Q: What does DFT-r2SCAN give for Zn3Al2S6 [C2]?
A: The energy of formation is -1.1 eV per atom.

Q: What does DFT-r2SCAN give for Ca₃In₄Ga₂As₆ [C2/m]?
A: The net moment is 0.0 μB per atom.

Task: estimate the r²SCAN+rVV10 result for Zr₆AuSn₂ [P6̄2m] (face: (0 0 1)).
Answer: mean surface energy of the equilibrium shape 1.91 J/m², share of the equilibrium shape on its main form of face 40 %, flatness of the equilibrium shape 1.1, elongation of the equilibrium shape 1, sphericity of the equilibrium shape 0.97 and formation energy of a 5 nm particle -0.204 eV per atom

Task: estimate the DFT-r2SCAN result for WMo₂Fe₃Ge₃ [P3m1].
Answer: energy of formation 0.0 eV per atom